Relaxed structures from a DFT study of Pd on Zn's site in MgZnO2 (Pmc21)

They can include metastable forms and reference structures, such as a clean host or a free molecule. Learned potentials proposed many of the starting structures, and made any amorphous part.

A periodic cell (Mg16O32PdZn15, atomic moments summing to 1.9 μB), relaxed in r2SCAN:
64
Lattice="-6.5291 5.614 5.1527 -6.5291 5.614 -5.1527 -6.5291 -5.614 5.1527" pbc="T T T"
Mg -6.529 4.638 -2.589
O -4.902 3.737 -1.988
O -8.174 3.768 -1.987
O -9.798 6.54 -1.976
Mg -9.791 0.945 -0.008
Mg -13.059 0.954 0.007
Mg -6.54 0.957 -0.003
Mg -3.265 0.961 -0.007
Zn -8.169 3.749 -0.002
Zn -4.902 3.744 0
Zn -11.438 3.767 -0.008
Mg -9.795 6.581 -0.01
Zn -11.439 9.351 0
O -11.419 1.879 0.538
O -8.173 1.866 0.587
O -4.902 1.857 0.574
O -13.08 4.715 0.571
O -9.8 4.708 0.59
O -6.534 4.689 0.613
O -11.427 7.474 0.596
O -13.065 10.306 0.595
Mg -9.771 -1.061 2.544
Mg -13.134 4.725 2.537
Mg -6.536 -0.951 2.594
Mg -3.271 -0.942 2.574
Zn -14.697 1.873 2.57
Zn -8.144 1.856 2.571
Zn -4.891 1.865 2.559
Mg -16.348 4.643 2.604
Mg -6.544 4.64 2.583
Mg -9.798 4.715 2.557
Zn -14.722 7.51 2.58
Zn -11.444 7.464 2.587
Pd -11.295 1.918 2.709
O -4.896 -1.867 3.149
O -8.134 -1.915 3.162
O -9.597 0.719 3.243
O -13.122 0.875 3.193
O -6.507 0.926 3.175
O -8.198 3.744 3.154
O -4.919 3.737 3.17
O -14.704 3.751 3.163
O -11.489 4.007 3.191
O -16.338 6.528 3.168
O -13.102 6.575 3.181
O -9.781 6.567 3.177
Zn -8.175 -1.878 5.142
Mg -6.53 0.975 5.138
Zn -14.679 3.742 5.148
Zn -8.175 3.749 5.149
Mg -13.061 0.942 5.158
Mg -9.758 0.904 5.191
Zn -11.445 3.789 5.155
O -8.161 -3.758 5.739
O -14.685 1.858 5.732
O -11.408 1.868 5.685
O -8.158 1.873 5.746
O -16.328 4.681 5.733
O -9.8 -0.955 5.795
O -13.081 4.709 5.781
O -9.795 4.705 5.757
Zn -14.662 1.841 7.718
Zn -11.43 1.87 7.711
O -13.039 0.898 8.329

A periodic cell (Mg16O32PdZn15, charge +2, atomic moments summing to 1.9 μB), relaxed in r2SCAN with forces of up to 0.12 eV/Å left:
64
Lattice="-6.5291 5.614 5.1527 -6.5291 5.614 -5.1527 -6.5291 -5.614 5.1527" pbc="T T T"
Mg -6.543 4.552 -2.629
Mg -9.794 4.662 -2.554
O -8.176 3.741 -1.986
O -4.898 3.766 -1.971
O -9.811 6.531 -1.954
Mg -6.519 0.955 -0.011
Mg -3.276 0.954 -0.011
Zn -8.148 3.746 -0.009
Zn -4.898 3.743 0.02
Mg -13.05 6.591 0.016
Mg -9.806 6.591 0.017
Zn -11.429 9.345 -0.023
Mg -13.095 0.937 0.101
Mg -9.76 0.937 0.102
Zn -11.428 3.79 0.081
O -8.136 1.873 0.584
O -4.897 1.858 0.588
O -13.077 4.702 0.577
O -9.779 4.702 0.577
O -6.527 4.707 0.624
O -11.428 7.485 0.609
O -13.062 10.285 0.582
O -11.427 1.858 0.795
Mg -9.783 -1.06 2.523
Zn -14.822 1.924 2.537
Zn -8.035 1.924 2.536
Mg -13.125 4.707 2.527
Mg -9.731 4.707 2.527
Mg -6.533 -0.951 2.598
Zn -4.899 1.87 2.568
Mg -16.336 4.67 2.6
Mg -6.519 4.67 2.6
Zn -14.695 7.484 2.587
Zn -11.427 7.485 2.586
Pd -11.429 1.836 2.856
O -13.196 0.869 3.072
O -9.661 0.871 3.072
O -11.428 3.849 3.088
O -8.151 -1.872 3.166
O -4.899 -1.871 3.201
O -6.516 0.918 3.198
O -4.898 3.745 3.153
O -14.692 3.758 3.167
O -8.163 3.758 3.167
O -16.338 6.546 3.242
O -13.064 6.54 3.176
O -9.789 6.54 3.176
O -11.427 1.846 4.922
Zn -8.177 -1.868 5.143
Mg -13.151 0.898 5.097
Mg -9.704 0.898 5.097
Zn -14.681 3.743 5.154
Zn -8.174 3.742 5.154
Zn -11.428 3.842 5.153
O -8.189 -3.74 5.737
O -16.323 4.669 5.734
O -9.798 -0.907 5.775
O -14.68 1.864 5.752
O -8.175 1.863 5.753
O -13.049 4.689 5.772
O -9.806 4.687 5.771
Zn -14.688 1.87 7.739
Zn -11.427 1.873 8.093
O -13.045 0.933 8.393

A periodic cell (Mg16O32PdZn15, charge -2), relaxed in r2SCAN with forces of up to 0.14 eV/Å left:
64
Lattice="-6.5291 5.614 5.1527 -6.5291 5.614 -5.1527 -6.5291 -5.614 5.1527" pbc="T T T"
Mg -6.543 4.644 -2.574
O -8.2 3.749 -1.999
O -4.92 3.678 -2.024
O -9.841 6.562 -2.002
Mg -9.799 0.95 0.043
Mg -6.532 0.921 -0.033
Mg -3.28 0.936 -0.044
Zn -8.165 3.747 -0.012
Zn -4.894 3.748 -0.039
Zn -11.434 3.754 0.049
Mg -9.796 6.585 -0.042
Zn -11.46 9.351 -0.028
Mg -13.077 0.943 0.055
O -11.442 1.87 0.28
O -4.907 1.854 0.532
O -13.117 4.731 0.534
O -8.136 1.859 0.557
O -9.776 4.734 0.573
O -6.515 4.692 0.573
O -11.45 7.458 0.552
O -13.073 10.275 0.61
Mg -9.793 -1.115 2.507
Zn -4.921 1.873 2.523
Mg -13.169 4.721 2.493
Mg -6.476 4.695 2.532
Zn -11.451 7.403 2.546
Mg -6.552 -0.932 2.567
Mg -3.28 -0.924 2.565
Zn -14.678 1.857 2.56
Zn -8.246 1.929 2.567
Mg -9.768 4.641 2.553
Zn -14.748 7.506 2.563
Pd -10.802 2.201 2.954
O -8.135 -1.943 3.126
O -6.544 0.96 3.125
O -4.895 3.745 3.143
O -14.725 3.751 3.137
O -8.065 3.832 3.149
O -9.781 6.54 3.141
O -4.909 -1.781 3.172
O -13.23 0.819 3.2
O -11.531 4.144 3.175
O -16.3 6.503 3.203
O -13.122 6.57 3.153
O -9.524 0.58 3.254
Zn -8.2 -1.877 5.102
Mg -13.035 0.968 5.101
Mg -6.572 0.979 5.084
Zn -11.397 3.648 5.104
Zn -14.656 3.731 5.118
Zn -8.194 3.738 5.112
Mg -9.84 0.966 5.152
O -8.205 -3.75 5.717
O -14.693 1.856 5.714
O -8.181 1.867 5.738
O -16.326 4.644 5.704
O -9.813 -0.935 5.775
O -13.053 4.676 5.752
O -9.797 4.702 5.754
O -11.468 1.818 5.925
Mg -9.811 -0.951 7.732
Zn -14.652 1.81 7.694
Zn -11.443 1.899 7.921
O -13.087 0.883 8.374

A periodic cell (Mg16O32PdZn15, charge -1, atomic moments summing to 0.9 μB), relaxed in r2SCAN with forces of up to 0.13 eV/Å left:
64
Lattice="-6.5291 5.614 5.1527 -6.5291 5.614 -5.1527 -6.5291 -5.614 5.1527" pbc="T T T"
Mg -6.54 4.645 -2.579
O -8.193 3.748 -2
O -4.918 3.697 -2.002
O -9.835 6.553 -1.99
Mg -9.796 0.95 0.014
Mg -6.54 0.94 -0.029
Mg -3.269 0.944 -0.027
Zn -4.911 3.741 -0.015
Zn -11.434 3.753 0.004
Zn -8.162 3.755 -0.015
Mg -9.789 6.587 -0.027
Zn -11.451 9.341 -0.016
Mg -13.041 0.963 0.081
O -4.907 1.849 0.544
O -11.403 1.889 0.515
O -13.101 4.715 0.541
O -8.152 1.867 0.557
O -9.79 4.722 0.568
O -6.526 4.7 0.609
O -11.438 7.46 0.578
O -13.062 10.288 0.601
Mg -9.791 -1.103 2.516
Zn -8.194 1.895 2.549
Zn -4.913 1.868 2.533
Mg -13.17 4.719 2.503
Mg -9.793 4.671 2.541
Mg -6.556 -0.939 2.592
Mg -3.277 -0.93 2.576
Zn -14.684 1.86 2.57
Mg -6.521 4.677 2.577
Zn -11.449 7.422 2.571
Zn -14.748 7.505 2.561
Pd -10.936 2.144 2.752
O -8.143 -1.935 3.145
O -4.91 -1.838 3.149
O -6.53 0.946 3.15
O -9.549 0.633 3.229
O -13.212 0.828 3.19
O -4.92 3.737 3.156
O -14.729 3.755 3.151
O -8.143 3.786 3.162
O -11.529 4.109 3.199
O -16.344 6.522 3.18
O -9.776 6.545 3.156
O -13.127 6.569 3.155
Zn -8.196 -1.89 5.12
Mg -13.05 0.956 5.091
Mg -6.55 0.975 5.109
Zn -14.671 3.733 5.132
Zn -11.449 3.759 5.137
Zn -8.175 3.751 5.144
Mg -9.79 0.9 5.153
O -8.184 -3.757 5.725
O -14.681 1.857 5.737
O -11.418 1.862 5.744
O -8.181 1.865 5.727
O -16.332 4.661 5.71
O -9.813 -0.956 5.79
O -13.084 4.703 5.779
O -9.8 4.697 5.758
Zn -14.646 1.817 7.721
Mg -9.83 -0.963 7.75
Zn -11.441 1.886 7.754
O -13.036 0.905 8.383

A periodic cell (Mg16O32PdZn15, charge +1, atomic moments summing to 0.9 μB), relaxed in r2SCAN:
64
Lattice="-6.5291 5.614 5.1527 -6.5291 5.614 -5.1527 -6.5291 -5.614 5.1527" pbc="T T T"
Mg -6.53 4.572 -2.608
Mg -9.795 4.685 -2.559
O -4.91 3.709 -1.971
O -8.184 3.757 -1.982
O -9.805 6.548 -1.957
Mg -6.532 0.964 -0.007
Mg -3.259 0.966 -0.01
Zn -4.906 3.743 0.013
Zn -8.15 3.759 0.001
Mg -9.774 6.597 0.009
Zn -11.451 9.319 -0.032
Mg -9.755 0.921 0.123
Zn -11.435 3.81 0.087
Mg -13.048 0.945 0.178
O -13.107 4.715 0.547
O -8.14 1.885 0.59
O -4.896 1.855 0.575
O -9.777 4.719 0.583
O -6.52 4.733 0.62
O -11.417 7.461 0.609
O -13.066 10.264 0.59
O -11.368 1.909 0.767
Mg -9.79 -1.142 2.502
Mg -13.187 4.737 2.503
Mg -9.79 4.713 2.539
Mg -6.55 -0.942 2.61
Zn -14.749 1.901 2.557
Zn -8.115 1.877 2.558
Zn -4.897 1.864 2.557
Mg -16.365 4.66 2.614
Mg -6.552 4.661 2.6
Zn -11.451 7.441 2.594
Zn -14.731 7.508 2.584
Pd -11.277 1.951 2.866
O -9.636 0.69 3.079
O -13.152 0.851 3.056
O -4.932 3.738 3.149
O -11.528 3.992 3.091
O -8.14 -1.923 3.158
O -4.901 -1.849 3.196
O -6.519 0.931 3.186
O -8.207 3.746 3.161
O -14.723 3.759 3.166
O -13.116 6.563 3.178
O -9.776 6.552 3.175
O -16.347 6.538 3.254
O -11.348 1.913 4.94
Mg -13.073 0.927 5.034
Zn -8.198 -1.886 5.132
Mg -9.694 0.861 5.061
Mg -6.522 0.984 5.147
Zn -14.664 3.727 5.144
Zn -11.443 3.899 5.115
Zn -8.187 3.737 5.152
O -8.172 -3.744 5.741
O -14.63 1.846 5.747
O -8.179 1.854 5.746
O -16.333 4.63 5.706
O -9.807 -0.926 5.796
O -13.073 4.709 5.79
O -9.8 4.708 5.771
Zn -14.647 1.827 7.741
Zn -11.431 1.89 8.137
O -13.026 0.907 8.444

A periodic cell (Mg16O32PdZn15, charge +1, atomic moments summing to 2.8 μB), relaxed in r2SCAN with forces of up to 0.11 eV/Å left:
64
Lattice="-6.5291 5.614 5.1527 -6.5291 5.614 -5.1527 -6.5291 -5.614 5.1527" pbc="T T T"
Mg -6.543 4.604 -2.601
Mg -9.792 4.655 -2.575
O -8.171 3.745 -1.987
O -4.896 3.767 -1.989
O -9.807 6.525 -1.97
Mg -9.778 0.951 -0.026
Mg -6.528 0.963 -0.006
Mg -3.271 0.962 -0.006
Zn -8.162 3.748 -0.004
Zn -4.898 3.747 0.003
Zn -11.427 3.781 -0.024
Mg -13.053 6.581 0.003
Mg -9.804 6.582 0.003
Zn -11.426 9.359 -0.002
O -11.428 1.874 0.573
O -8.166 1.861 0.582
O -4.899 1.862 0.584
O -13.057 4.702 0.593
O -9.797 4.702 0.593
O -6.533 4.688 0.613
O -11.429 7.484 0.595
O -13.058 10.321 0.594
Mg -9.78 -1.007 2.553
Mg -6.531 -0.957 2.576
Zn -14.763 1.893 2.553
Zn -8.095 1.892 2.551
Zn -4.899 1.87 2.567
Mg -6.522 4.646 2.583
Mg -13.089 4.686 2.554
Mg -9.763 4.685 2.553
Zn -14.69 7.482 2.579
Zn -11.427 7.488 2.58
Pd -11.431 1.819 2.678
O -4.898 -1.87 3.147
O -8.151 -1.868 3.164
O -13.167 0.874 3.207
O -9.694 0.88 3.205
O -6.522 0.912 3.183
O -4.897 3.744 3.167
O -14.686 3.752 3.162
O -11.425 3.813 3.182
O -8.165 3.752 3.162
O -16.33 6.528 3.157
O -13.059 6.536 3.179
O -9.797 6.535 3.179
Mg -6.55 -4.664 5.129
Zn -8.164 -1.866 5.149
Mg -13.09 0.942 5.209
Mg -9.77 0.942 5.209
Zn -14.691 3.749 5.152
Zn -8.163 3.749 5.151
Zn -11.428 3.776 5.202
O -8.162 -3.753 5.735
O -14.706 1.872 5.746
O -11.429 1.859 5.686
O -8.152 1.87 5.744
O -16.324 4.709 5.747
O -9.792 -0.926 5.765
O -13.064 4.706 5.756
O -9.79 4.705 5.756
Mg -9.801 -0.967 7.735
Zn -14.696 1.869 7.733
Zn -11.429 1.865 7.712
O -13.054 0.913 8.311

A periodic cell (Mg16O32PdZn15, charge -2), relaxed in r2SCAN with forces of up to 0.22 eV/Å left:
64
Lattice="-6.5291 5.614 5.1527 -6.5291 5.614 -5.1527 -6.5291 -5.614 5.1527" pbc="T T T"
Mg -6.498 4.653 -2.591
O -4.911 3.605 -2.022
O -8.174 3.75 -2.029
O -9.868 6.571 -1.993
Mg -6.531 0.955 -0.067
Mg -3.291 0.956 -0.065
Zn -8.159 3.785 -0.053
Zn -4.916 3.788 -0.058
Zn -11.443 3.794 0.01
Mg -9.78 6.596 -0.034
Zn -11.435 9.371 -0.015
Mg -13.072 0.975 0.051
Mg -9.805 0.975 0.051
O -11.439 1.92 0.272
O -8.131 1.9 0.525
O -4.911 1.881 0.535
O -11.44 7.471 0.541
O -13.104 4.736 0.576
O -9.779 4.734 0.573
O -6.536 4.717 0.599
O -13.076 10.292 0.575
Zn -8.06 1.947 2.502
Zn -4.914 1.91 2.521
Zn -14.816 1.954 2.502
Mg -13.073 4.641 2.548
Mg -9.806 4.638 2.546
Zn -11.441 7.379 2.528
Mg -9.849 -0.965 2.563
Mg -6.559 -0.914 2.559
Mg -3.264 -0.91 2.557
Mg -6.53 4.708 2.562
Zn -14.731 7.493 2.55
Pd -11.441 1.172 2.914
O -8.175 -1.873 3.128
O -4.91 -1.754 3.15
O -14.735 3.8 3.144
O -8.143 3.795 3.14
O -4.909 3.783 3.14
O -13.11 6.527 3.126
O -9.774 6.523 3.128
O -13.48 0.822 3.2
O -9.399 0.819 3.201
O -6.482 0.952 3.161
O -11.44 3.967 3.222
O -16.303 6.534 3.21
Zn -8.194 -1.827 5.103
Mg -13.012 0.99 5.107
Mg -9.867 0.991 5.107
Mg -6.57 0.983 5.118
Zn -11.444 3.718 5.118
Zn -14.685 3.755 5.137
Zn -8.19 3.76 5.131
O -8.217 -3.714 5.678
O -14.681 1.879 5.727
O -8.198 1.884 5.723
O -16.326 4.679 5.729
O -9.791 4.729 5.749
O -9.821 -0.898 5.751
O -13.089 4.73 5.751
O -11.44 1.917 5.911
Mg -9.819 -0.903 7.714
Zn -14.677 1.867 7.709
Zn -11.438 1.922 7.912
O -13.099 0.916 8.363

A periodic cell (Mg16O32PdZn15, charge -2), relaxed in r2SCAN with forces of up to 0.18 eV/Å left:
64
Lattice="-6.5291 5.614 5.1527 -6.5291 5.614 -5.1527 -6.5291 -5.614 5.1527" pbc="T T T"
Mg -6.56 4.616 -2.571
Mg -9.794 4.68 -2.467
O -8.184 3.686 -1.976
O -4.923 3.689 -2.004
O -9.823 6.585 -1.983
Mg -9.751 0.886 -0.003
Mg -6.54 0.897 -0.013
Mg -3.309 0.899 -0.009
Zn -8.169 3.734 0.003
Zn -4.927 3.717 -0.019
Mg -9.79 6.634 -0.029
Zn -11.445 9.367 0.009
Zn -11.445 3.742 0.086
O -11.45 1.677 0.161
O -13.155 4.779 0.529
O -9.742 4.785 0.532
O -8.145 1.842 0.566
O -4.925 1.831 0.558
O -6.529 4.655 0.632
O -11.452 7.476 0.586
O -13.106 10.245 0.606
Pd -11.451 2.444 2.142
Mg -13.049 4.603 2.524
Mg -9.854 4.603 2.524
Mg -9.815 -0.999 2.583
Zn -14.616 1.858 2.568
Zn -8.273 1.858 2.567
Zn -4.919 1.859 2.55
Mg -6.561 4.616 2.583
Zn -14.719 7.444 2.568
Zn -11.45 7.416 2.578
Mg -6.578 -0.936 2.686
O -8.191 -1.926 3.181
O -4.921 -1.84 3.214
O -6.544 0.968 3.171
O -14.706 3.75 3.17
O -8.197 3.749 3.172
O -4.921 3.739 3.174
O -16.3 6.463 3.171
O -13.095 6.498 3.164
O -9.811 6.495 3.169
O -13.246 0.757 3.275
O -9.651 0.759 3.268
O -11.451 4.062 3.498
Mg -6.62 -4.731 5.147
Mg -6.584 1.018 5.125
Zn -8.203 -1.889 5.163
Mg -13.058 0.93 5.167
Mg -9.848 0.929 5.162
Zn -14.659 3.731 5.155
Zn -8.247 3.741 5.156
Zn -11.452 3.706 5.366
O -8.227 -3.778 5.721
O -8.219 1.873 5.747
O -9.845 -0.964 5.777
O -14.688 1.869 5.754
O -16.319 4.634 5.76
O -11.452 1.817 5.878
O -13.114 4.701 5.88
O -9.793 4.704 5.88
Mg -9.812 -0.996 7.73
Zn -14.72 1.83 7.727
Zn -11.453 1.835 7.912
O -13.136 0.849 8.322

A periodic cell (Mg16O32PdZn15, charge -1, atomic moments summing to 0.9 μB), relaxed in r2SCAN with forces of up to 0.11 eV/Å left:
64
Lattice="-6.5291 5.614 5.1527 -6.5291 5.614 -5.1527 -6.5291 -5.614 5.1527" pbc="T T T"
Mg -6.531 4.645 -2.596
Mg -9.795 4.675 -2.555
O -8.169 3.736 -1.999
O -4.898 3.707 -1.988
O -9.866 6.547 -1.966
Mg -6.519 0.935 -0.031
Mg -3.274 0.936 -0.026
Mg -13.062 0.971 0.029
Mg -9.783 0.969 0.031
Zn -11.424 3.74 0.048
Zn -8.146 3.768 -0.023
Zn -4.898 3.753 -0.008
Mg -9.798 6.583 -0.004
Zn -11.426 9.367 -0.005
O -11.421 1.863 0.509
O -8.124 1.883 0.552
O -4.897 1.861 0.561
O -13.075 4.708 0.588
O -9.775 4.712 0.586
O -6.518 4.71 0.614
O -11.428 7.486 0.592
O -13.063 10.305 0.581
Zn -14.819 1.932 2.536
Zn -8.044 1.936 2.531
Zn -4.909 1.899 2.55
Mg -9.797 -0.966 2.556
Mg -6.531 -0.939 2.596
Mg -13.056 4.641 2.562
Mg -9.795 4.643 2.561
Mg -6.518 4.7 2.583
Zn -11.424 7.44 2.579
Zn -14.698 7.481 2.583
Pd -11.448 1.331 2.727
O -8.158 -1.874 3.155
O -4.898 -1.847 3.184
O -13.428 0.825 3.227
O -9.454 0.843 3.202
O -6.476 0.931 3.191
O -14.719 3.788 3.157
O -8.135 3.79 3.16
O -4.897 3.776 3.153
O -11.425 3.929 3.216
O -16.325 6.548 3.198
O -13.075 6.528 3.159
O -9.774 6.529 3.163
Zn -8.175 -1.849 5.132
Mg -9.765 0.975 5.133
Zn -11.426 3.746 5.118
Zn -14.681 3.752 5.148
Zn -8.173 3.753 5.149
Mg -13.096 0.972 5.15
Mg -6.529 0.967 5.153
O -8.194 -3.734 5.71
O -11.428 1.852 5.743
O -16.318 4.69 5.734
O -9.804 -0.901 5.757
O -14.71 1.883 5.76
O -8.15 1.88 5.755
O -13.069 4.701 5.782
O -9.784 4.701 5.784
Mg -9.806 -0.914 7.727
Zn -14.683 1.869 7.738
Zn -11.421 1.892 7.75
O -13.052 0.938 8.348

A periodic cell (Mg40O80PdZn39, atomic moments summing to 1.9 μB), relaxed in r2SCAN:
160
Lattice="13.0582 0 0 6.5291 5.614 -10.3053 6.5291 11.228 5.1527" pbc="T T T"
Mg 9.823 4.546 -7.753
Mg 19.519 10.344 -7.756
Mg 6.544 4.631 -7.739
Mg 13.062 4.645 -7.729
Mg 16.332 4.659 -7.732
Zn 11.457 7.466 -7.732
Zn 14.699 7.487 -7.734
Zn 17.952 7.5 -7.732
Mg 9.797 10.335 -7.739
Mg 13.039 10.267 -7.731
Mg 16.298 10.278 -7.736
Pd 8.28 7.527 -7.589
O 9.991 6.335 -7.071
O 6.46 6.484 -7.108
O 13.089 6.521 -7.128
O 16.326 6.534 -7.131
O 11.397 9.356 -7.148
O 14.673 9.369 -7.145
O 17.931 9.381 -7.144
O 21.164 9.622 -7.106
O 13.049 12.14 -7.129
O 16.307 12.148 -7.132
O 19.549 12.2 -7.129
O 22.862 12.194 -7.124
Zn 4.905 3.747 -5.159
Zn 8.167 3.732 -5.151
Zn 11.435 3.73 -5.155
Zn 14.7 3.75 -5.157
Mg 13.069 6.566 -5.158
Mg 16.329 6.572 -5.159
Zn 14.682 9.358 -5.152
Zn 17.948 9.363 -5.15
Mg 13.052 12.181 -5.156
Mg 16.316 12.181 -5.159
Mg 19.582 12.186 -5.159
Mg 22.853 12.197 -5.152
Zn 14.685 14.965 -5.165
Zn 17.959 14.962 -5.163
Zn 21.216 14.973 -5.152
Zn 24.481 14.975 -5.154
Mg 9.835 6.516 -5.123
Mg 6.527 6.56 -5.142
Zn 8.153 9.403 -5.144
Zn 11.414 9.355 -5.149
O 13.061 4.694 -4.553
O 16.333 4.701 -4.554
O 8.187 7.479 -4.624
O 11.441 7.475 -4.561
O 14.697 7.476 -4.569
O 17.96 7.479 -4.566
O 13.049 10.307 -4.554
O 16.313 10.309 -4.55
O 11.429 13.094 -4.561
O 14.685 13.083 -4.567
O 17.947 13.081 -4.567
O 21.214 13.089 -4.563
O 13.062 15.921 -4.554
O 16.322 15.904 -4.564
O 19.582 15.922 -4.551
O 22.851 15.925 -4.552
O 6.54 4.69 -4.546
O 9.799 4.655 -4.52
O 9.799 10.324 -4.541
O 19.567 10.318 -4.531
Zn 4.9 1.87 -2.572
Zn 8.164 1.863 -2.571
Zn 11.433 1.864 -2.567
Zn 14.693 1.876 -2.562
Mg 6.53 4.649 -2.577
Mg 9.794 4.637 -2.56
Mg 13.056 4.658 -2.579
Mg 16.323 4.66 -2.581
Zn 8.166 7.479 -2.604
Zn 11.425 7.487 -2.576
Zn 14.687 7.482 -2.583
Zn 17.951 7.484 -2.579
Mg 9.794 10.275 -2.573
Mg 13.054 10.263 -2.581
Mg 16.32 10.261 -2.578
Mg 19.588 10.261 -2.567
Zn 17.974 13.047 -2.578
Zn 11.429 13.089 -2.57
Zn 14.688 13.063 -2.576
Zn 21.226 13.094 -2.57
O 8.156 3.745 -1.983
O 11.431 3.747 -1.984
O 4.895 3.755 -1.989
O 14.691 3.762 -1.988
O 6.536 6.531 -1.995
O 9.789 6.524 -1.993
O 13.056 6.532 -1.982
O 16.322 6.533 -1.98
O 8.166 9.351 -2
O 11.422 9.365 -1.989
O 14.687 9.361 -1.991
O 17.953 9.362 -1.985
O 9.797 12.142 -1.966
O 13.055 12.129 -1.97
O 16.325 12.127 -1.97
O 19.608 12.124 -1.962
O 14.694 14.944 -1.987
O 17.992 14.914 -1.987
O 11.432 14.971 -1.993
O 21.232 14.977 -1.991
Mg 3.277 0.94 0.006
Mg 6.533 0.952 0
Mg 9.797 0.956 0.001
Mg 13.063 0.957 0.019
Zn 4.893 3.747 -0.001
Zn 8.157 3.745 0.002
Zn 11.424 3.747 0
Zn 14.688 3.766 0.005
Mg 6.529 6.569 -0.017
Mg 9.788 6.572 -0.016
Mg 13.055 6.587 -0.013
Mg 16.322 6.584 -0.008
Zn 8.167 9.357 -0.004
Zn 11.427 9.366 0
Zn 14.694 9.362 0.001
Zn 17.961 9.362 0.005
Mg 9.796 12.191 0.005
Mg 13.059 12.181 0.001
Mg 16.328 12.179 0.003
Mg 19.597 12.184 0.006
O 1.648 1.879 0.552
O 4.902 1.863 0.587
O 8.164 1.862 0.583
O 11.427 1.866 0.587
O 3.268 4.713 0.597
O 6.525 4.7 0.601
O 9.789 4.702 0.595
O 13.046 4.716 0.584
O 8.158 7.473 0.577
O 11.415 7.48 0.572
O 14.688 7.479 0.585
O 17.961 7.476 0.579
O 9.792 10.315 0.599
O 13.059 10.309 0.603
O 16.326 10.306 0.605
O 19.595 10.309 0.603
O 11.431 13.093 0.59
O 14.693 13.077 0.591
O 17.962 13.075 0.597
O 21.225 13.096 0.597
Zn 4.907 7.504 2.571
Zn 8.146 7.481 2.568
Zn 11.393 7.507 2.564
Zn 14.676 7.49 2.579
Mg 6.532 10.282 2.576
Mg 9.785 10.28 2.572
Mg 13.055 10.274 2.575
Mg 16.322 10.273 2.578
O 8.158 9.363 3.153
O 11.416 9.382 3.155
O 14.687 9.376 3.165
O 17.96 9.381 3.162
O 9.796 12.147 3.184
O 13.058 12.144 3.181
O 16.326 12.144 3.182
O 19.595 12.147 3.194
